Calculated properties

Within DFT-PBEsol, Ga_Zr in monoclinic ZrO2 (P21/c, monoclinic) (charge -1) is found to have a nearest-neighbor Ga–O distance of 1.93 angstrom, a k_stretch(Ga–O) for the nearest O of 5.4 eV/Å², an interatomic distance r_Ga–O (2nd nearest O) of 1.98 angstrom, a radial Ga–O force constant kr (2nd closest neighbouring O atom) of 2.5 eV/Å², a 3rd shortest Ga–O interatomic distance of 2.04 angstrom and a spring constant for stretching between gallium and the 3rd closest oxygen atom of 1.9 eV/Å². Within DFT-PBEsol, rhombohedral ZnInGaO4 (R3m, rhombohedral) (ordered model) is found to have a distance between Ga and its 3 nearest O neighbours of 1.91 angstrom, a force constant k of the Ga–O stretch (3 nearest O atoms) of 6.9 eV/Å², a Ga–O distance (4th nearest O atom) of 1.96 angstrom, a spring constant along the line from gallium to the 4th closest oxygen atom of 5.1 eV/Å², a Ga–O distance (5th nearest O atom) of 1.97 angstrom and a spring constant along the line from gallium to the 5th closest oxygen atom of 4.8 eV/Å². Within DFT-HSE06, Ga on In's site in bixbyite In2O3 (Ia-3) (S6-symmetric In site, neutral) is found to have a distance between Ga and its 6 nearest O neighbours of 2.05 angstrom and a force constant k of the Ga–O stretch (6 nearest O atoms) of 1.2 eV/Å².